1. (11-20) magnesium carbodiimide surface [P63/mmc, hexagonal], 6.5 Å thick layer: HSE computed minimum direct band gap 4.674 eV
2. Ag3Ti3S8 [R-3m, rhombohedral]: r²SCAN computed Eg 0.00 eV
3. Sc2Pd2Ge3 [P21/m]: BEEF-vdW electronic density of states near the Fermi level (within about 0.4 eV) 0.476 states/eV per atom
4. ordered Ta0.25Nb0.75FeCoGa [P-43m, cubic]: GGA-PBEsol theoretical density 9.883 g/cm³, mean nearest-neighbour distance 2.535 Å, unit cell dimension a 5.860 Å, average distance from Nb to its 8 nearest neighbors 2.538 Å, average distance from Ta to its 8 nearest neighbors 2.536 Å
5. Mg4Ag3Ga [P4/mmm]: r²SCAN unit cell dimension a 3.298 Å, c-axis lattice parameter 13.36 Å
6. TlHfS2F [P21/m]: TM (remark: doubtful: it includes the strain energy of another functional's geometry) enthalpy of formation -1.82 eV per atom
7. (100) ZnPtIrZr surface [I-4m2, tetragonal], 6.1 Å thick layer: BLYP (remark: doubtful: it includes the strain energy of another functional's geometry) surface energy γ 1.69 J m⁻²
8. β-Mn-type Al2Mo3C, Tl on the Al site (TlAl), 1 in every 8 substituted: r²SCAN-L electronic density of states near the Fermi level (within about 0.4 eV) 0.661 states/eV per atom